Simulation summary

formula	space group	system	theory	result
Cu₂CdSnTe₂S₂	#42	nitrogen atom occupying a sulfur lattice site	HSE06 hybrid DFT	(0/-1) thermodynamic transition level above the valence band edge 0.03 eV; (0/-1) thermodynamic transition level below the conduction band edge 0.53 eV
SrAl2O4	P21	interstitial Al	HSE06 hybrid DFT	(+3/+1) thermodynamic transition level above the valence band edge 3.92 eV; (+3/+1) thermodynamic transition level below the conduction band edge 2.03 eV